Calculated properties

compound  symmetry  case  theory  result  lab value
4H-tin disulfide  P6_3mc, no. 186  2D sheet, 2L  DFT-LDA  theoretical lowest direct band-gap energy E_dir 1.567 eV  bulk SnS2 (CdI2 type (C6), P-3m1): smallest direct gap 2.88 eV (direct transition, optical absorption)
hexagonal close-packed zinc  -  substitutional Cd, 4.17% Cd-doped  DFT (PBE)  lattice parameter along the a axis 2.663 Å; lattice parameter c 5.024 Å; mean distance between the dopant and its 12 nearest neighbours 2.868 Å; ΔV_atom/V_atom 2.986 %  -